Computed values

1. Si3N4 on the polar faces of GaN, Ga atom (bonded to 3 N at 1.92 to 1.98 Å; 1.8 Å from the defect's centre; 0.8 Å into the GaN from the interface at the Ga face (0001) of GaN) at an N vacancy (charge 0; spin moment 1 μB; 1.4 Å into the GaN from the interface at the Ga face (0001) of GaN) in a stack: PBEsol ΔSCF on HSE06 geometries (remark: atoms' shifts narrowly missed their lab check; one small model of the interface; includes a move of the unpaired electrons, which photoemission may not show) Ga 2p final-state shift vs. the average peak position in the interior of the pristine GaN -0.45 eV